Calculated properties

When NiAs-type scandium monotelluride is calculated with DFT (PBEsol), the density of states within about 0.2 eV of the Fermi energy is 0.775 states/eV per atom and the average electron speed at the Fermi level is 3.434 10⁵ m/s.

We ran HSEsol on Sc₅BiSe₄(010) surface (Immm, No. 71) (8.3 Å film) and found that its density of states within about 0.2 eV of the Fermi energy is 0.424 states/eV per atom.

We ran DFT (LDA) on ordered MoSi₀.₅Ge₁.₅ (Cm, No. 8) and found that its density of states within about 0.2 eV of the Fermi energy is 0.183 states/eV per atom.

When a film, in (001) orientation, of LaAlGe₂ (about 7 Å thick (on the ordered crystal's own axes)) is calculated with vdW-DF-C09, the density of states within about 0.2 eV of the Fermi energy is 0.346 states/eV per atom.